Calculated properties

Within r2SCAN on HSE06 geometries, the N–C complex (N$_\text{C}$–C$_\text{Si}$) in 3C-silicon carbide (space group #216) (3C polytype, charge 0, spin 1/2, about C3v symmetry, nucleus: Si with 4 C at 1.87 to 1.94 Å, 3.05 Å from the atom with the most spin, mean of 6 alike) (remark: the isotropic part lacks core polarization) is found to have an isotropic ²⁹Si hyperfine coupling a of -13.5 MHz and an axial ²⁹Si hyperfine coupling b (A∥ = a + 2b) of -2.06 MHz.
Within HSE06 on r2SCAN+rVV10 geometries, 2H-stacked MoS$_{2}$ (P63/mmc) in which nitrogen substitutes for 2.08% of the sulfur atoms (impurity density 7.7×10²⁰ cm⁻³) (non-SOC calculation, bulk layered phase, ordered array of charge-neutral dopants, undoped lattice constants from r2SCAN+rVV10) (remark: not checked against measurements; its carriers are neither clearly free nor bound) is found to have a shift of the conduction band edge on doping (aligned at the host's cores) of 0.066 eV, a spectral weight kept by the conduction band edge of 95 % and a share of the conduction band edge on N of 0.3 %.
the protonolysis reaction BBrF$_{2}$(g) + HF(g) → BF$_{3}$(g) + HBr(g) was studied in transition-state theory with Eckart tunneling on ωB97M-V//ωB97X-D3(BJ) (remark: this method missed its lab check on rates), where its log10 of the rate constant in cm³ molecule⁻¹ s⁻¹ (100 °C, high-pressure limit) equals -18.5, its log10 of the rate constant in cm³ molecule⁻¹ s⁻¹ (200 °C, high-pressure limit) equals -17.4, its log10 of the rate constant in cm³ molecule⁻¹ s⁻¹ (300 °C, high-pressure limit) equals -16.6 and its log10 of the rate constant in cm³ molecule⁻¹ s⁻¹ (400 °C, high-pressure limit) equals -16.0.
The reaction Hf(acac)* + F* + Sn(acac)2(g) → Hf(acac)2* + SnF(acac)(g) at a top Hf atom (originally bonded to 6 F; already out on the surface, 6.3 Å from its lattice site) on surface-fluorinated monoclinic HfO$_{2}$($\bar{1}$11) (F coverage: 18.3 atoms/nm²) (restructured surface, 1.31 nm² supercell) was studied in RPBE//r2SCAN+rVV10 (remark: not checked against measurements; the surface has many rebuilt forms, and lower ones may exist; the surface is metastable, as it has a lower form), where its reaction energy of the ligand's uptake equals -0.30 eV.
Within DFT (r2SCAN), an ordered alloy with Nb on 1 of 8 Ti sites in TiN (space group Fm-3m) (neutral Ti7NbN8 cell of symmetry Fm-3m) (remark: good to about 1 Å³) is found to have a volume change per Nb atom (from the pure host) of 2.7 Å³.
the pre-reactive complex for the protonolysis reaction Ta(OH)Br$_{4}$ + H$_{2}$O → Ta(OH)$_{2}$Br$_{3}$ + HBr in the gas phase (singlet state) was studied in r2SCAN-D4//ωB97X-D3(BJ) (remark: not checked against measurements), where its enthalpy at 298 K relative to the separated reactants equals -72.2 kJ/mol.
An O atom (bonded to 2 In and 2 Ga; 2.80 Å from the defect) at an O vacancy (charge +2; the missing O was bonded to 1 In and 2 Ga; nearest metals Ga at 2.1 Å, Ga at 2.2 Å, In at 2.8 Å, In at 3.4 Å and In at 3.5 Å) in amorphous 3:1:1 indium-gallium-zinc oxide was studied in HSE06 on r2SCAN geometries (remark: such values missed their lab check; a learned potential made the glass), where its quadrupole coupling C_Q of ¹⁷O equals 2.53 MHz.
Within DFT (r2SCAN), a Zn atom (bonded to 4 O; 3.95 Å from the defect) at an O vacancy holding two H (charge +2; as one H on metal and a hydroxyl; the missing O was bonded to 2 In and 2 Zn; nearest metals Zn at 2.2 Å, In at 2.2 Å, Zn at 2.3 Å, In at 2.6 Å and In at 2.9 Å) in amorphous In-Zn oxide (In:Zn = 2:1) (remark: such values missed their lab check; a learned potential made the glass; includes a lasting rearrangement of the glass) is found to have a quadrupole coupling C_Q of ⁶⁷Zn of 18.9 MHz and a field-gradient asymmetry η of 0.79.